- Ca2SnS4 (Pbam, #55): GAM average volume per atom 23.6 A^3/atom